DFT results

Task: estimate the PBEsol result for CaPt5 [P6/mmm] (remark: not checked against measurements).
Answer: Sharvin conductance per unit area through the (0001) plane 0.729 ×10¹⁵ S/m², Sharvin conductance per unit area through the (101̄0) plane 0.526 ×10¹⁵ S/m², Sharvin conductance per unit area through the (112̄0) plane 0.538 ×10¹⁵ S/m², Sharvin conductance per unit area through the (101̄1) plane 0.717 ×10¹⁵ S/m² and mean ballistic G/A, averaged over all planes 0.652 ×10¹⁵ S/m²

Task: estimate the r2SCAN result for P substituting for Al at the coincidence interface of NiAl(110) with bcc Ta(110) (lowest-energy site, 1 solute per 0.70 nm², 2:3 coincidence of surface cells, 0° rotation, Ta strained 0.1% and 0.1%) (remark: an idealized interface, with no sites tried inside the Ta).
Answer: distance from the P solute to the nearest Ni atom 2.29 Å, distance from the P solute to the nearest Ta atom 2.61 Å, distance from the P solute to the nearest Al atom 2.91 Å, Bader partial charge of the P impurity atom -0.77 e and site volume of the P solute from Voronoi tessellation 11.8 Å³

Task: estimate the binary-encounter-Bethe (BEB) theory on Hartree-Fock orbitals with an ωB97M-V threshold result for gaseous GeH3Me (name: methylgermane) (remark: not checked against measurements).
Answer: maximum total EI cross section 7.57 Å² and electron energy at which the ionization cross section peaks 65 eV

Q: What does r2SCAN on r2SCAN+rVV10 geometries give for a C atom (in CO; bonded to O, and to Ir of the surface) of reacted COS (split into CO (on Ir) and S (on Ir)) on p(2×2)-O/Ir(111) (0.25 ML, fcc hollow) (at a coverage of 0.98/nm²) (remark: other products may be lower)?
A: The ground-state q_Bader(C) is 1.03 e, the Bader atomic charge q(C) in the core-hole final state, hole charge counted is 0.32 e and the screening electrons gained by the adsorbate with the core hole (Bader count, which overstates charge transfer) is 1.10.

Q: What does r2SCAN+rVV10 give for tetragonal (P42/nmc) HfO2 with Sc on 12.5% of the cation sites and Nb on 12.5% of the cation sites (stress-free, one quasi-random Hf24Sc4Nb4O64 cell) (remark: not checked against measurements)?
A: The smallest of the three pseudocubic lattice parameters is 5.039 Å, the intermediate pseudocubic lattice parameter is 5.046 Å and the long-axis lattice parameter of the pseudocubic cell is 5.182 Å.

Task: estimate the rev-vdW-DF2//r2SCAN+rVV10 result for the reaction O-W(NtBu)2(NMe2)* + H2O → O-W(NtBu)2(OH)* + HNMe2 (co-reactant's ligand exchange; following O-H* + W(NtBu)2(NMe2)2 → O-W(NtBu)2(NMe2)* + HNMe2; the grafted W is bonded to one O and one OH of the surface) on a-InGaZnO₄ surface, OH coverage 6.9 nm⁻² (lateral cell area of 1.16 nm²) (remark: not checked against measurements; one patch of a glass that a learned potential made).
Answer: adsorption energy before reaction, E(adsorbed) − E(separated) -0.91 eV, reaction energy ΔE, separated reactants → separated products -0.40 eV, energy of reaction from isolated reactants to isolated products, at the best site identified -0.55 eV, reaction energy from separated reactants to adsorbed products, before desorption -0.41 eV and energy needed to release the adsorbed product into the gas phase 0.01 eV

Q: What does PBEsol give for an As interstitial defect in bixbyite In₂O₃ (lowest-energy state along the hop path) (remark: a rival form or path lies close; not checked against measurements)?
A: The lowest diagonal component of the elastic dipole tensor in its principal axes, for charge state +3 and a Fermi level at the valence band edge (positive if it swells the crystal) is 16.1 eV, the elastic dipole tensor, middle principal component, q = +3, E_F at VBM, positive if the defect expands the lattice is 16.1 eV and the largest eigenvalue of the defect force-dipole tensor at charge +3, with the Fermi level at the valence band edge (positive when the defect expands the lattice) is 26.3 eV.

Task: estimate the RPBE result for Pt [Fm-3m] (in shear on (001) along [110], other stresses relaxed) (remark: not checked against measurements; sensitive to the electronic smearing; in r2SCAN an instability sets in before the peak).
Answer: engineering shear strain at peak shear stress 15.4 %

Task: estimate the r2SCAN result for cation-codoped polar orthorhombic HfO₂ containing Sc (6.25% of cation sites) and Ta (6.25% of cation sites) (no applied stress, random alloy modelled by one Hf₂₈Sc₂Ta₂O₆₄ SQS, single-domain, axis convention: 1 the longest axis, 3 parallel to P on the fluorite-referenced branch) (remark: not checked against measurements).
Answer: elastic tensor component C11 375 GPa, elastic tensor component C22 412 GPa, elastic tensor component C33 405 GPa, elastic tensor component C23 131 GPa, elastic tensor component C13 106 GPa and elastic tensor component C12 142 GPa

Task: estimate the transition-state theory on optB88-vdW//r2SCAN+rVV10 (no better than guessing on published processes) result for the initial uptake of trichloro(cyclopentadienyl)hafnium with no inhibitor on adsorbate-free Cu(111) paired with hydroxylated monoclinic-phase ZrO₂(1̄11) bearing 4.5 bridging OH per square nanometre (precursor gas at 10 Pa) (remark: r2SCAN+rVV10 missed its lab check on sticking probabilities; first steps on ideal surfaces, not a film's selectivity; the limits are for a further step that takes 1 s or no time; this approach missed its lab check on selectivity; uptake on ZrO2 may be too high).
Answer: lower bound on the base-10 logarithm of the uptake rate on Cu(111) relative to ZrO₂ at 150 °C -8.9, lower bound on the base-10 logarithm of the uptake rate on Cu(111) relative to ZrO₂ at 250 °C -10.6, lower bound on the base-10 logarithm of the uptake rate on Cu(111) relative to ZrO₂ at 350 °C -11.7, upper bound on log10 of the uptake-rate ratio, Cu(111) to ZrO₂, at 150 °C 0.0, upper bound on log10 of the uptake-rate ratio, Cu(111) to ZrO₂, at 250 °C -0.3 and upper bound on log10 of the uptake-rate ratio, Cu(111) to ZrO₂, at 350 °C -0.8

Task: estimate the r2SCAN result for the recoil ejection of F from the surface of Si0.5Ge0.5(100)-(2×1), with one H on each dimer atom, then modified (H replaced by F: 3.3 per nm²) (kick along the outward normal to the F atom, which has 1 F-Si bond to the surface and is outermost, 1.22 nm² cell at 0 K) (remark: on a coarse k-mesh that may miss the band edges).
Answer: calculated E_g (slab, before recoil) 1.51 eV

Task: estimate the r2SCAN + T-matrix and Boltzmann transport result for a Zn dopant on a C site in zincblende SiC (1E20 defects/cm3 of charge +4, Zn shifted off its lattice site (interstitial-like, adjacent vacancy), phonon scattering by carriers not included) (remark: this method missed its lab check on dopants that give free carriers; the defect's scattering is probably a little low; may not be converged in the phonon mesh).
Answer: thermal conductivity (lattice part, 200 K) 230 W/m-K, thermal conductivity (lattice part, 400 K) 141 W/m-K and thermal conductivity (lattice part, 600 K) 105 W/m-K

Task: estimate the rev-vdW-DF2 result for the surface reaction CHC(ads) → CH(ads) + C(ads) on Ru/Si-terminated, CsCl-structured RuSi(110) (remark: not checked against measurements).
Answer: reaction energy relative to isolated adsorbed species, without coadsorbate interactions 0.48 eV

Task: estimate the PBE0-D3(BJ) on r2SCAN+rVV10 geometries result for the reaction Si-O + H2O → Si-OH + H-O of one molecule with one Si-O bond in ZrSiO₄ glass (attack on Si with 4 O ligands, at one bond of length 1.64 Å selected for a low TS, leaving O attached to 1 Si and 2 Zr at 100° and 137° relative to the bond) (remark: not checked against measurements; a learned potential made the glass; other bonds change too; the search is unsure in glasses with a metal).
Answer: energy of the molecular precursor state relative to the gas-phase molecule plus the empty glass -1.08 eV

Q: What does ωB97M-V//ωB97X-D3(BJ) give for the gas-phase dissociative ionization e⁻ + GeMe → Ge⁺ + CH3 + 2 e⁻ (remark: not checked against measurements)?
A: The thermodynamic threshold (T = 0 K) is 10.27 eV.

Task: estimate the r2SCAN result for polar orthorhombic ZrO₂ (space group 29) with cation-site Tb at 6.25% and compensating O vacancies on 1.56% of the O sublattice (fully relaxed, single Zr₃₀Tb₂O₆₃ SQS) (remark: not checked against measurements).
Answer: direction-averaged optical permittivity 4.95